Calculated properties

Within r²SCAN, BiRh3O6 in C2/m is found to have an elastic shear modulus of 54 GPa and an E-modulus of 142 GPa.
Ba4La2Fe3GaO12F2 in Pmma was studied in r2SCAN+U, where its elastic shear modulus equals 59 GPa and its E-modulus equals 151 GPa.
Within r²SCAN, hexagonal tungsten triboride (WB$_3$) in P6$_3$/mmc is found to have an elastic shear modulus of 252 GPa and an E-modulus of 589 GPa.
Within r²SCAN, monoclinic Ni$_{21}$B$_{20}$ in C2/m is found to have an elastic shear modulus of 92 GPa and an E-modulus of 242 GPa.